Calculations on tetragonal Cu4Mg3Sc [P4/mmm] with DFT (r2SCAN) yield a Cu NQCC (absolute value) of 2.81 MHz and a highest NQR transition frequency for Cu of 1.41 MHz. Calculations on tetragonal Pt2LaGeSi [P4/nmm] with DFT (r2SCAN) yield a Ge NQCC (absolute value) of 38.3 MHz, a highest NQR transition frequency for Ge of 6.38 MHz, a Vzz at the Si nucleus of -0.82 ×10²¹ V/m² and a silicon electric field gradient (EFG) asymmetry parameter of 0.00. Calculations on tetragonal Ga3Cu4PdSr2 [P-4m2] with DFT (r2SCAN) yield a Pd NQCC (absolute value) of 44.7 MHz and a highest NQR transition frequency for Pd of 13.4 MHz. With DFT (r2SCAN), we obtain for orthorhombic Zn2NiLa [Cmcm] a Ni NQCC (absolute value) of 37.3 MHz, a highest NQR transition frequency for Ni of 18.6 MHz, a Vzz at the Zn nucleus of 2.95 ×10²¹ V/m², a zinc electric field gradient (EFG) asymmetry parameter of 0.30, a Zn NQCC (absolute value) of 8.69 MHz and a highest NQR transition frequency for Zn of 2.56 MHz. With DFT (r2SCAN), we obtain for Ba(OH)Br [Pnma] an O NQCC (absolute value) of 8.41 MHz, a highest NQR transition frequency for O of 2.52 MHz, a Vzz at the H nucleus of 4.59 ×10²¹ V/m², a hydrogen electric field gradient (EFG) asymmetry parameter of 0.00, a H NQCC (absolute value) of 0.317 MHz and a highest NQR transition frequency for H of 0.238 MHz. With DFT (r2SCAN), we obtain for orthorhombic GaLaBaO4 [P2_12_12_1] a La NQCC (absolute value) of 45.0 MHz, a highest NQR transition frequency for La of 9.14 MHz, a Vzz at the Ga nucleus of 5.54 ×10²¹ V/m², a gallium electric field gradient (EFG) asymmetry parameter of 0.81, a Ga NQCC (absolute value) of 22.9 MHz and a highest NQR transition frequency for Ga of 12.6 MHz. Calculations on hexagonal CuNa2Cs3As2 [P6_3/mmc] with r2SCAN+rVV10 yield a Cu NQCC (absolute value) of 59.3 MHz, a highest NQR transition frequency for Cu of 29.7 MHz, a Vzz at the As nucleus of -3.00 ×10²¹ V/m², an arsenic electric field gradient (EFG) asymmetry parameter of 0.00, an As NQCC (absolute value) of 22.6 MHz and a highest NQR transition frequency for As of 11.3 MHz. With DFT (r2SCAN), we obtain for hexagonal Ga2RuSc6 [P-62m] a Ga NQCC (absolute value) of 36.8 MHz and a highest NQR transition frequency for Ga of 18.4 MHz. With DFT (r2SCAN), we obtain for monoclinic In2Ni2Ca [C2/m] a Ni NQCC (absolute value) of 5.48 MHz, a highest NQR transition frequency for Ni of 2.77 MHz, a Vzz at the In nucleus of -13.8 ×10²¹ V/m², an indium electric field gradient (EFG) asymmetry parameter of 0.06, an In NQCC (absolute value) of 258 MHz and a highest NQR transition frequency for In of 42.9 MHz. With r2SCAN+rVV10, we obtain for tetragonal Bi2CuBa [P4/nmm] a Cu NQCC (absolute value) of 1.97 MHz and a highest NQR transition frequency for Cu of 0.985 MHz. Calculations on hexagonal InZrSc [P6_3/mmc] with DFT (r2SCAN) yield a Zr NQCC (absolute value) of 12.6 MHz, a highest NQR transition frequency for Zr of 3.68 MHz, a Vzz at the In nucleus of 4.08 ×10²¹ V/m², an indium electric field gradient (EFG) asymmetry parameter of 0.21, an In NQCC (absolute value) of 76.2 MHz and a highest NQR transition frequency for In of 12.7 MHz. Calculations on Ni6GaAl [P4/mmm] with DFT (r2SCAN) yield an Al NQCC (absolute value) of 0.285 MHz and a highest NQR transition frequency for Al of 0.085 MHz.